rutile SnO2 (P42/mnm), Ca on Sn's site, net spin 1 μB at charge -1 and 0 μB at charge -2 | HSE06 (remark: such values missed their lab check) | Franck–Condon energy EFC in final charge state -1, from the ground-state geometry of initial charge state -2 0.80 eV | dimensionless Huang–Rhys coupling constant S for the defect relaxing in charge state -1 from its charge -2 geometry 23 | ħω_eff, charge state q = -1, along the -1/-2 configuration coordinate 27 meV | Franck–Condon energy EFC in final charge state -2, from the ground-state geometry of initial charge state -1 1.27 eV | dimensionless Huang–Rhys coupling constant S for the defect relaxing in charge state -2 from its charge -1 geometry 35 | ħω_eff, charge state q = -2, along the -1/-2 configuration coordinate 32 meV
diamond cubic silicon, sulfur–platinum complex (SSi–PtSi), total magnetic moment 1 μB for q = -1 and 0 μB for q = -2, metastable configuration at q = -1 | DD-r2SCAN (remark: it has rearranged away from the named sites; one charge is never the lowest (negative U); from an extrapolated curve; such values missed their lab check) | Franck–Condon energy EFC in final charge state -1, from the ground-state geometry of initial charge state -2 0.10 eV | dimensionless Huang–Rhys coupling constant S for the defect relaxing in charge state -1 from its charge -2 geometry 11
corundum (aluminum oxide), cobalt-on-aluminum substitution (CoAl), total magnetic moment 2 μB for q = 0 and 3 μB for q = -1, metastable configuration at q = 0 | DD-r2SCAN (remark: a lower electronic state was found; such values missed their lab check) | Franck–Condon energy EFC in final charge state 0, from the ground-state geometry of initial charge state -1 1.37 eV | dimensionless Huang–Rhys coupling constant S for the defect relaxing in charge state 0 from its charge -1 geometry 20 | ħω_eff, charge state q = 0, along the 0/-1 configuration coordinate 61 meV | Franck–Condon energy EFC in final charge state -1, from the ground-state geometry of initial charge state 0 1.47 eV | dimensionless Huang–Rhys coupling constant S for the defect relaxing in charge state -1 from its charge 0 geometry 22 | ħω_eff, charge state q = -1, along the 0/-1 configuration coordinate 59 meV
quartz (silica) (#154), hafnium–fluorine complex (HfSi–FO), total magnetic moment 0 μB for q = +1 and 1 μB for q = 0, metastable configuration at q = 0 | HSE06 (remark: it has rearranged away from the named sites; one charge is never the lowest (negative U); from an extrapolated curve; such values missed their lab check) | Franck–Condon energy EFC in final charge state 0, from the ground-state geometry of initial charge state +1 1.76 eV
diamond-cubic germanium (#227), aluminum–aluminum complex (AlGe–AlGe), total spin moment of 0 μB in the 0 charge state and 1 μB in the -1 charge state | HSE06 (remark: the pair isn't bound at some charges; one charge would lose its carrier to a band; such values missed their lab check) | Franck–Condon energy EFC in final charge state 0, from the ground-state geometry of initial charge state -1 0.00 eV | dimensionless Huang–Rhys coupling constant S for the defect relaxing in charge state 0 from its charge -1 geometry 0.22 | ħω_eff, charge state q = 0, along the 0/-1 configuration coordinate 15 meV | Franck–Condon energy EFC in final charge state -1, from the ground-state geometry of initial charge state 0 0.10 eV | dimensionless Huang–Rhys coupling constant S for the defect relaxing in charge state -1 from its charge 0 geometry 4.4 | ħω_eff, charge state q = -1, along the 0/-1 configuration coordinate 23 meV
monoclinic zirconium dioxide, tin-on-zirconium substitution (SnZr), total spin moment of 1 μB in the -1 charge state and 0 μB in the -2 charge state | HSE06 (remark: one charge is never the lowest (negative U); such values missed their lab check) | Franck–Condon energy EFC in final charge state -1, from the ground-state geometry of initial charge state -2 1.14 eV | dimensionless Huang–Rhys coupling constant S for the defect relaxing in charge state -1 from its charge -2 geometry 23 | ħω_eff, charge state q = -1, along the -1/-2 configuration coordinate 44 meV | Franck–Condon energy EFC in final charge state -2, from the ground-state geometry of initial charge state -1 1.03 eV | dimensionless Huang–Rhys coupling constant S for the defect relaxing in charge state -2 from its charge -1 geometry 21 | ħω_eff, charge state q = -2, along the -1/-2 configuration coordinate 42 meV
rutile germania, iridium-on-germanium substitution (IrGe), total spin moment of 1 μB in the 0 charge state and 0 μB in the -1 charge state | DD-r2SCAN (remark: such values missed their lab check) | Franck–Condon energy EFC in final charge state 0, from the ground-state geometry of initial charge state -1 0.78 eV | dimensionless Huang–Rhys coupling constant S for the defect relaxing in charge state 0 from its charge -1 geometry 9.6 | ħω_eff, charge state q = 0, along the 0/-1 configuration coordinate 76 meV | Franck–Condon energy EFC in final charge state -1, from the ground-state geometry of initial charge state 0 0.79 eV | dimensionless Huang–Rhys coupling constant S for the defect relaxing in charge state -1 from its charge 0 geometry 9.6 | ħω_eff, charge state q = -1, along the 0/-1 configuration coordinate 77 meV
monoclinic HfO2 (P21/c), Al on Hf's site next to Al on Hf's site, net spin 1 μB at charge -1 and 0 μB at charge -2, in a metastable form at charge -1 | HSE06 (remark: one charge is never the lowest (negative U); from an extrapolated curve; such values missed their lab check) | Franck–Condon energy EFC in final charge state -1, from the ground-state geometry of initial charge state -2 1.14 eV | dimensionless Huang–Rhys coupling constant S for the defect relaxing in charge state -1 from its charge -2 geometry 30
HZO (HfZrO4) (#7), nitrogen interstitial (N_i), total magnetic moment 0 μB for q = +3 and 1 μB for q = +2, metastable configuration at q = +2 | HSE06 (remark: from an extrapolated curve; such values missed their lab check) | Franck–Condon energy EFC in final charge state +2, from the ground-state geometry of initial charge state +3 4.66 eV
IGZO (InGaZnO4) (#10), zinc–nitrogen complex (ZnGa–NO), cation-ordered model, O sublattice site surrounded by 2 Ga + 2 Zn at 1.99 Å on average, spin moment 2 μB at charge +2 and 1 μB at charge +1, higher-energy local minimum at charge +1 | HSE06 (remark: one charge is never the lowest (negative U); such values missed their lab check) | Franck–Condon energy EFC in final charge state +2, from the ground-state geometry of initial charge state +1 1.32 eV | dimensionless Huang–Rhys coupling constant S for the defect relaxing in charge state +2 from its charge +1 geometry 39 | ħω_eff, charge state q = +2, along the +2/+1 configuration coordinate 30 meV | Franck–Condon energy EFC in final charge state +1, from the ground-state geometry of initial charge state +2 1.44 eV | dimensionless Huang–Rhys coupling constant S for the defect relaxing in charge state +1 from its charge +2 geometry 42 | ħω_eff, charge state q = +1, along the +2/+1 configuration coordinate 31 meV
zinc-blende gallium arsenide, iridium-on-gallium substitution (IrGa), total spin moment of 1 μB in the +1 charge state and 2 μB in the 0 charge state | HISS (remark: the spin is unsure; such values missed their lab check) | Franck–Condon energy EFC in final charge state +1, from the ground-state geometry of initial charge state 0 0.17 eV | dimensionless Huang–Rhys coupling constant S for the defect relaxing in charge state +1 from its charge 0 geometry 11 | ħω_eff, charge state q = +1, along the +1/0 configuration coordinate 14 meV | Franck–Condon energy EFC in final charge state 0, from the ground-state geometry of initial charge state +1 0.17 eV | dimensionless Huang–Rhys coupling constant S for the defect relaxing in charge state 0 from its charge +1 geometry 11 | ħω_eff, charge state q = 0, along the +1/0 configuration coordinate 14 meV
3C-silicon carbide (#216), iron-on-silicon substitution (FeSi), total spin moment of 2 μB in the +2 charge state and 1 μB in the +1 charge state | HISS (remark: the spin is unsure; such values missed their lab check) | Franck–Condon energy EFC in final charge state +2, from the ground-state geometry of initial charge state +1 0.18 eV | dimensionless Huang–Rhys coupling constant S for the defect relaxing in charge state +2 from its charge +1 geometry 2.2 | ħω_eff, charge state q = +2, along the +2/+1 configuration coordinate 66 meV | Franck–Condon energy EFC in final charge state +1, from the ground-state geometry of initial charge state +2 0.19 eV | dimensionless Huang–Rhys coupling constant S for the defect relaxing in charge state +1 from its charge +2 geometry 2.3 | ħω_eff, charge state q = +1, along the +2/+1 configuration coordinate 69 meV
anatase TiO2 (I41/amd), Zn on Ti's site, net spin 1 μB at charge +1 and 0 μB at charge 0 | r²SCAN (remark: the same atoms are lower as another defect; from an extrapolated curve; such values missed their lab check) | Franck–Condon energy EFC in final charge state +1, from the ground-state geometry of initial charge state 0 0.84 eV | dimensionless Huang–Rhys coupling constant S for the defect relaxing in charge state +1 from its charge 0 geometry 20
Ga7AlAs8 (F-43m), Bi on Ga's site, an ordered alloy, on the 4a site with 4 As neighbours at a mean 2.46 Å | r2SCAN with HSE06 band edges (remark: unreliable, as a larger cell changes the relaxation energy greatly) | Franck–Condon shift for hole capture at charge 0 0.19 eV | mean phonon energy Eph for capture of a hole by the 0 charge state 19 meV
beta-Si3N4 (P63/m), P on Si's site next to a vacancy of N, on the N site with 3 Si neighbours at a mean 1.74 Å, net spin 1 μB at charge +1 and 0 μB at charge 0 | DD-r2SCAN (remark: one charge is never the lowest (negative U); such values missed their lab check) | Franck–Condon energy EFC in final charge state +1, from the ground-state geometry of initial charge state 0 0.93 eV | dimensionless Huang–Rhys coupling constant S for the defect relaxing in charge state +1 from its charge 0 geometry 19 | ħω_eff, charge state q = +1, along the +1/0 configuration coordinate 43 meV | Franck–Condon energy EFC in final charge state 0, from the ground-state geometry of initial charge state +1 1.07 eV | dimensionless Huang–Rhys coupling constant S for the defect relaxing in charge state 0 from its charge +1 geometry 18 | ħω_eff, charge state q = 0, along the +1/0 configuration coordinate 52 meV
bixbyite indium(III) oxide (#206), carbon-on-oxygen substitution (CO), total spin moment of 0 μB in the +6 charge state and 1 μB in the +5 charge state | r²SCAN (remark: it has rearranged away from the named sites; one charge is never the lowest (negative U); an unsure charge correction; such values missed their lab check) | Franck–Condon energy EFC in final charge state +6, from the ground-state geometry of initial charge state +5 0.49 eV | dimensionless Huang–Rhys coupling constant S for the defect relaxing in charge state +6 from its charge +5 geometry 16 | ħω_eff, charge state q = +6, along the +6/+5 configuration coordinate 20 meV | ħω_eff, charge state q = +5, along the +6/+5 configuration coordinate 11 meV
bixbyite yttria, antimony-on-yttrium substitution (SbY), at the Y site with 6 O neighbors (average distance 2.28 Å), spin moment 0 μB in the -2 charge state and 1 μB in the -3 charge state | DD-r2SCAN (remark: a lower electronic state was found; it has rearranged away from the named sites; one charge is never the lowest (negative U); such values missed their lab check) | Franck–Condon energy EFC in final charge state -2, from the ground-state geometry of initial charge state -3 2.04 eV
cubic diamond (carbon), substitutional sulfur atom (SC), total spin moment of 0 μB in the +2 charge state and 1 μB in the +1 charge state | HSE06 (remark: such values missed their lab check) | Franck–Condon energy EFC in final charge state +2, from the ground-state geometry of initial charge state +1 0.54 eV | dimensionless Huang–Rhys coupling constant S for the defect relaxing in charge state +2 from its charge +1 geometry 7.3 | ħω_eff, charge state q = +2, along the +2/+1 configuration coordinate 73 meV | Franck–Condon energy EFC in final charge state +1, from the ground-state geometry of initial charge state +2 0.42 eV | dimensionless Huang–Rhys coupling constant S for the defect relaxing in charge state +1 from its charge +2 geometry 6.6 | ħω_eff, charge state q = +1, along the +2/+1 configuration coordinate 63 meV
w-aluminum nitride, hydrogen–zinc complex (H_i–Zn_Al), total spin moment of 1 μB in the +1 charge state and 0 μB in the 0 charge state | DD-r2SCAN (remark: such values missed their lab check) | Franck–Condon energy EFC in final charge state +1, from the ground-state geometry of initial charge state 0 0.56 eV | dimensionless Huang–Rhys coupling constant S for the defect relaxing in charge state +1 from its charge 0 geometry 11 | ħω_eff, charge state q = +1, along the +1/0 configuration coordinate 39 meV | Franck–Condon energy EFC in final charge state 0, from the ground-state geometry of initial charge state +1 0.76 eV | dimensionless Huang–Rhys coupling constant S for the defect relaxing in charge state 0 from its charge +1 geometry 13 | ħω_eff, charge state q = 0, along the +1/0 configuration coordinate 48 meV
hexagonal La2O3 (P-3m1), Cr on La's site, net spin 1 μB at charge +4 and 0 μB at charge +3 | DD-r2SCAN (remark: an unsure charge correction; such values missed their lab check) | Franck–Condon energy EFC in final charge state +4, from the ground-state geometry of initial charge state +3 1.07 eV | dimensionless Huang–Rhys coupling constant S for the defect relaxing in charge state +4 from its charge +3 geometry 39 | ħω_eff, charge state q = +4, along the +4/+3 configuration coordinate 23 meV | Franck–Condon energy EFC in final charge state +3, from the ground-state geometry of initial charge state +4 1.14 eV | dimensionless Huang–Rhys coupling constant S for the defect relaxing in charge state +3 from its charge +4 geometry 38 | ħω_eff, charge state q = +3, along the +4/+3 configuration coordinate 25 meV
zircon-type hafnium silicate, antimony-on-hafnium substitution (SbHf), total spin moment of 1 μB in the 0 charge state and 0 μB in the -1 charge state | DD-r2SCAN (remark: one charge is never the lowest (negative U); such values missed their lab check) | Franck–Condon energy EFC in final charge state 0, from the ground-state geometry of initial charge state -1 1.21 eV | dimensionless Huang–Rhys coupling constant S for the defect relaxing in charge state 0 from its charge -1 geometry 21 | ħω_eff, charge state q = 0, along the 0/-1 configuration coordinate 50 meV | Franck–Condon energy EFC in final charge state -1, from the ground-state geometry of initial charge state 0 1.32 eV | dimensionless Huang–Rhys coupling constant S for the defect relaxing in charge state -1 from its charge 0 geometry 24 | ħω_eff, charge state q = -1, along the 0/-1 configuration coordinate 49 meV
wurtzite ZnO (P63mc), Te on O's site, net spin 0 μB at charge +2 and 1 μB at charge +1 | HSE06 (remark: a lower electronic state was found; from an extrapolated curve; such values missed their lab check) | Franck–Condon energy EFC in final charge state +1, from the ground-state geometry of initial charge state +2 1.87 eV
monoclinic gallium(III) oxide, vacancy–carbon complex (VO–CO), at O sites with 3 Ga neighbors (average 1.91 Å) and 4 Ga neighbors (average 2.01 Å), spin moment 1 μB in the -1 charge state and 0 μB in the -2 charge state, with the -2 charge state in a metastable structure | HSE06 (remark: one charge is never the lowest (negative U); such values missed their lab check) | Franck–Condon energy EFC in final charge state -1, from the ground-state geometry of initial charge state -2 1.08 eV | dimensionless Huang–Rhys coupling constant S for the defect relaxing in charge state -1 from its charge -2 geometry 33 | ħω_eff, charge state q = -1, along the -1/-2 configuration coordinate 27 meV | Franck–Condon energy EFC in final charge state -2, from the ground-state geometry of initial charge state -1 1.01 eV | dimensionless Huang–Rhys coupling constant S for the defect relaxing in charge state -2 from its charge -1 geometry 30 | ħω_eff, charge state q = -2, along the -1/-2 configuration coordinate 27 meV